{"compound": "Ta₂WS₆", "space_group": "Cm", "method": "DFT (r2SCAN)", "crystallographic density D_x [g/cc]": 6.85, "decomposition energy (negative if stable) [meV per atom]": 7, "atomization energy per atom [eV/atom]": 5.72, "DOS at the Fermi level [per eV per atom]": 0.42}